Gd3LuO16Pa4 (No. 115)
functional: DFT-r2SCAN
shear modulus: 85 GPa
Young's modulus: 225 GPa